{"formula": "LiNbPtZn", "sg": "F-43m", "xc": "MVS", "CBM effective mass [m0]": 0.22}
{"formula": "ordered Ba0.5Sr0.5TeO4", "sg": "R-3", "xc": "r²SCAN", "CBM effective mass [m0]": 0.51}
{"formula": "Mg2PbS3", "sg": "P-3m1", "xc": "TASK", "CBM effective mass [m0]": 0.46}
{"formula": "Ca4PBiCl2", "sg": "P2/m", "xc": "r2SCAN+D3(BJ)-ATM", "CBM effective mass [m0]": 0.41}